DFT results

1. InSn2Cl5 in P21/c: r²SCAN+rVV10 with independent particles and HSE06's gap, at long wavelengths static birefringence Δn (IPA) 0.065, zero-frequency IPA refractive index n(0) 2.24
2. TaCr4N5 in P-6m2: r²SCAN heat of formation -0.91 eV per atom
3. scandium pyrogermanate (Sc2Ge2O7) in C2/c: r²SCAN calculated E_g 4.29 eV
4. beryllium chromite (BeCr2O4) in Pnma: r²SCAN+U D_calc 4.63 g/cc, energy relative to the most stable decomposition products -15 meV atom⁻¹ [experiment: density 4420 kg/m³]